First-principles data

- cristobalite-like GeSe$_{2}$ (I-42d, No. 122), Pt$_{Ge}$ defect: DD-RSH-CAM (remark: a further charge may be stable; a lower state may be missing) maximum stable charge state, q$_{max}$ 1 e
- the reaction CH3CH2I* → CH2CH2I* + H* on Ru(0001) precovered with 2.9 PF3 per nm², 1.02 nm² cell: RPBE//rev-vdW-DF2 E$_{a}$ from the adsorbed reactant 1.32 eV
- (-111)-oriented monoclinic ZrO$_{2}$ after surface hydroxylation (4.5 × 10¹⁴ OH/cm² in bridging sites), surface Zr atom (bonded to 6 O, and to O of the adsorbate; 1.6 Å below the adsorbate-free surface's top heavy atom; one of 2 alike) beside intact adsorbed Si(OEt)4, adsorbed at an areal density of 0.75/nm²: HSE06 ΔSCF on r2SCAN+rVV10 geometries (remark: its lab check passed, but had no case like this; its calibration, in a metal, may not carry over; a bond of the surface opens; less sure for a transition metal in a compound) E$_{B}$(Zr 3d5/2) (adsorbate-free surface E$_{vac}$ = 0, calibrated to one experimental line) 186.25 eV
- alpha-quartz GeO$_{2}$, cobalt hopping between interstitial positions, path: the lowest for long-range travel along one line, charge +2: r2SCAN (remark: a rival form or path lies close; not checked against measurements) volume of migration, defined as +∂E$_{m}$/∂p -2.2 Å3
- c-BN, C$_{B}$ defect, total magnetic moment 1 μB for q = 0 and 0 μB for q = -1: HSE06 (remark: one charge is never the lowest (negative U); from an extrapolated curve; such barriers missed their lab check, and real ones can be far lower) classical hole trapping barrier from configuration-coordinate potential energy curves, defect charge -1 before capture 1.11 eV
- gaseous MoCl3(NCMe)2, name: bis(acetonitrile)trichloromolybdenum: binary-encounter-Bethe (BEB) theory on G0W0 levels//ωB97X-D3(BJ) (remark: not checked against measurements) total electron impact ionisation cross-section at 8 eV 0.219 Å², total electron impact ionisation cross-section at 10 eV 0.918 Å², total electron impact ionisation cross-section at 12 eV 3.12 Å², total electron impact ionisation cross-section at 15 eV 7.43 Å², total electron impact ionisation cross-section at 20 eV 14.3 Å², total electron impact ionisation cross-section at 30 eV 23.7 Å²
- zinc interstitial in amorphous MgSiO$_{3}$, q = +2, midgap Fermi level, mean over the most stable site in each supercell: DD-PBE0 on r2SCAN geometries (remark: not checked against measurements; a learned potential made the glass) E$_{sol}$ (ref. free Zn atom) -2.60 eV
- SrTiO$_{3}$ with the perovskite structure, (111) film at 0% biaxial strain, space group Cc, pseudocubic axes a ≤ b ≤ c: PBEsol (remark: the same calculation in r2SCAN+rVV10 missed its lab check; functionals disagree on whether it's polar; the cell is polar, so this may be a frozen ferroelectric's response; its symmetry isn't settled; r2SCAN+rVV10 missed a lab check of how strain shifts anatase's soft mode; omits the quantum motion that keeps real SrTiO3 non-polar) ratio of the soft-mode dielectric strength to the ionic permittivity along a 0.32, soft-mode dielectric strength normalised to the sum over all polar phonons (E ∥ b) 0.32
- reaction Mo(C6H6)2(g) + 13/2 N2H4(g) → MoN(s) + 12 HCN(g) + 13 H2(g): RPBE//rev-vdW-DF2 (remark: this method missed its lab check, putting depositions too far uphill) electronic energy of reaction 9.86 eV, ΔG at 200 °C with each gas at 1 bar -5.68 eV, ΔG at 300 °C with each gas at 1 bar -8.16 eV, ΔG at 400 °C with each gas at 1 bar -10.69 eV
- amorphous Ga-Zn oxide (Ga:Zn = 1:2), O atom (bonded to 1 Ga and 2 Zn; 3.59 Å from the defect) at an O vacancy holding one H (charge -1; as H on metal; the missing O was bonded to 1 Ga and 3 Zn; nearest metals Zn at 1.8 Å, Zn at 1.9 Å, Zn at 1.9 Å, Ga at 2.3 Å and Zn at 3.2 Å): r2SCAN (remark: such values missed their lab check; a learned potential made the glass; metals trap two of the electrons, and in HSE06 such forms are almost never as stable as charge +1; the sign means little, as η is near 1) ¹⁷O quadrupolar coupling constant C_Q 3.72 MHz, quadrupolar asymmetry 0.94
- Ge(100)-(2×1), with one H on each dimer atom, etch step (*Ge)GeH3 + *Ge-H → *Ge + *Ge + GeH4(g) (GeH4 leaving, with a neighbour's H; once the site has reacted with 2 H2), 1.28 nm² cell: transition-state theory on rev-vdW-DF2//r2SCAN+rVV10 (remark: r2SCAN+rVV10 missed its lab check on barriers) log (base 10) of the elementary rate constant for barrier crossing, in 1/s, at a temperature of 25 °C -5.3, log (base 10) of the elementary rate constant for barrier crossing, in 1/s, at a temperature of 250 °C 2.9, log (base 10) of the elementary rate constant for barrier crossing, in 1/s, at a temperature of 600 °C 7.3
- FeSi-type RuSi, Au$_{i}$ defect: DD-RSH-CAM (remark: a lower state may be missing; a charge may not be stable; this method missed its lab check) maximum stable charge state, q$_{max}$ 1 e
- amorphous In-Ga-O with In:Ga = 1:1, In atom (neighbours O at 2.04, 2.13, 2.13, 2.16 and 2.24 Å; H at 2.14 Å; nearest metal In at 3.05 Å; 2.14 Å from the defect) at an O vacancy holding one H (charge 0; as H on metal; the missing O was bonded to 3 In and 1 Ga; nearest metals Ga at 1.7 Å, In at 2.2 Å, In at 2.7 Å, In at 2.8 Å and Ga at 3.5 Å): LAK on r2SCAN geometries (remark: not checked against measurements; a learned potential made the glass; the isotropic part lacks core polarization; this form is never the stable one in HSE06) ¹¹⁵In hyperfine tensor average (A$_{xx}$ + A$_{yy}$ + A$_{zz}$)/3 92.0 MHz, principal hyperfine parameter A$_{ii}$ of ¹¹⁵In (smallest in magnitude) 85.0 MHz, intermediate-magnitude principal value of the ¹¹⁵In hyperfine tensor 85.0 MHz, principal ¹¹⁵In hyperfine coupling constant of greatest magnitude 106 MHz
- Si(OH)F-Si bond along an edge of a ten-atom silicon cage with H caps, as on Si(100), under aqueous H$_{2}$O$_{2}$/HF oxidation, microsolvated by 3 additional waters, 1 M etchant with its components preassociated, oxidation via a stepwise route: PBE0-D3(BJ)/SMD//B3LYP-D4 (remark: this method missed its lab check; the change with temperature is unreliable) common logarithm of the transition-state theory (TST) rate per bond per second with 1 molar pre-associated etchant at 80 °C 3.1
- Si$_{0.5}$Ge$_{0.5}$(100)-(2×1):H (one H per dimer atom), etch step (*GeH)(*Si)2Si(OH) + H2O(g) → (*GeH)(*Si)Si(OH)2 + *SiH (H2O breaking the Si-Si back bond), reacting Si initially bonded to O (1.66 Å), Si (2.35 Å), Si (2.36 Å) and Ge (2.47 Å), breaking the 2.36 Å bond, cell area 1.22 nm²: transition-state theory on HSE06-D3(BJ)//r2SCAN+rVV10 (remark: r2SCAN+rVV10 missed its lab check on barriers; one random arrangement of the alloy) log10 of the elementary-step rate per free surface site in s⁻¹ from the gas at p = 1 Torr and T = 25 °C -17.0, log10 of the elementary-step rate per free surface site in s⁻¹ from the gas at p = 1 Torr and T = 250 °C -8.9, log10 of the elementary-step rate per free surface site in s⁻¹ from the gas at p = 1 Torr and T = 600 °C -4.5, common logarithm of the rate coefficient in s⁻¹ for crossing the barrier from the adsorbed state at 25 °C -14.5, common logarithm of the rate coefficient in s⁻¹ for crossing the barrier from the adsorbed state at 250 °C -3.5, common logarithm of the rate coefficient in s⁻¹ for crossing the barrier from the adsorbed state at 600 °C 2.3
- Ta$_{4}$N$_{5}$ (I4/m, No. 87), gold hopping between interstitial positions: RPBE on r2SCAN geometries (remark: not checked against measurements; a lower, disordered structure isn't counted) energy barrier for migration parallel to [001] 3.70 eV, upper bound on the 3D migration barrier 4.17 eV, transition-state solution energy of Au, highest saddle, vs. elemental bulk Au 9.79 eV